Formula, Space group, System, Method, Remark, Result
lithium tin oxide Li₂SnO₃, No. 65, -, DFT-PBEsol, without LO-TO splitting, top optical phonon 609 cm⁻¹
CaCd2Ga2N4, Cm, -, DFT (r2SCAN), -, calculated band gap 0.5 eV
Pd-Rh-Co compound PdRhCo₃, No. 65, -, DFT (LDA), -, density of states within about 0.4 eV of the Fermi level 1.399 states/eV per atom; spin polarisation near the Fermi level -28.54 %; largest spin moment on one atom 1.676 μB
GaGeP, No. 156, shear strain of +3% between the [0001] and [112̄0] directions, hybrid DFT (HSE06), -, calculated band gap 1.3 eV